First-principles data

With RPBE, we obtain for a Fe-on-Ni substitution (FeNi) in NiAl (space group Pm-3m) (remark: not checked against measurements; it's magnetic in only some functionals) a defect formation energy relative to the lowest-energy Fe site at the Ni-rich limit where a native defect becomes spontaneous of 0.37 eV, a defect formation energy relative to the lowest-energy Fe site at the Al-rich limit where a native defect becomes spontaneous of 0.00 eV and a formation energy above that of the most favorable Fe site, for chemical potentials at the middle of their allowed range of 0.00 eV.